Simulation summary

Compound & Symmetry & Method & Remark & Mean distance to the nearest neighbour [Å] & Lattice constant b [Å] & Lattice constant c [Å] & Mean distance from the Ti site to its 4 nearest neighbours [Å] \\
\hline
Y2TiIn2 & Immm & r²SCAN & doubtful: two programs disagree under PBEsol & 2.997 & 6.527 & 9.173 & 2.836 \\